r²SCAN+rVV10 run on KPb2LaSe4 [P2/m] finished: ΔE(VB1–VB2) = 0.60 eV